DFT results

DFT (r2SCAN) run on monoclinic LaYIr₂AlGa₂ (space group Cm, no. 8), 2/2 superlattice finished: mean shortest distance from La to any other atom = 2.942 angstrom, mean shortest distance from Y to any other atom = 2.971 angstrom
DFT (r2SCAN) run on monoclinic LaYRh₂In₄ (space group C2/m, no. 12), 2/2 superlattice finished: mean shortest distance from La to any other atom = 2.702 angstrom, mean shortest distance from Y to any other atom = 2.831 angstrom